Simulation summary

DD-PBE0 on HSE06 geometries gives C on B's site next to Mg on B's site in h-BN (space group P63/mmc) (at the measured lattice, charge -1, spin 1/2, about C1 symmetry, nucleus: N with 1 C at 1.41 Å and 2 B at 1.43 to 1.46 Å, 1.41 Å from the atom with the most spin) (remark: this charge is never the stable one) an isotropic ¹⁴N hfcc of -4.09 MHz, a ¹⁴N anisotropic hyperfine constant b (A∥ = a + 2b) of 0.66 MHz, a ¹⁴N quadrupole coupling constant e²qQ/h of 1.85 MHz and an atomic spin population (Voronoi partitioning) of 0.017 electrons.
PBEsol on HSE06 geometries predicts that the Ga_{Al}–Mg_{Al} complex in w-AlN (charge 0, spin 1/2, about Cs symmetry, nucleus: N with 3 Al at 1.88 to 1.89 Å and 1 Ga at 1.95 Å, 2.99 Å from the atom with the most spin) has an isotropic ¹⁴N hfcc of 1.78 MHz, a ¹⁴N anisotropic hyperfine constant b (A∥ = a + 2b) of 3.44 MHz, a ¹⁴N quadrupole coupling constant e²qQ/h of 1.43 MHz and an atomic spin population (Voronoi partitioning) of 0.067 electrons.
DD-PBE0 on HSE06 geometries predicts that the Cd_{Ga}–Zn_{Ga} complex in hexagonal GaN (charge -1, spin 1/2, about C1 symmetry, nucleus: N with 3 Ga at 1.92 to 1.93 Å and 1 Zn at 2.02 Å, 3.07 Å from the atom with the most spin) has an isotropic ¹⁴N hfcc of 11.3 MHz, a ¹⁴N anisotropic hyperfine constant b (A∥ = a + 2b) of 6.36 MHz and an atomic spin population (Voronoi partitioning) of 0.122 electrons.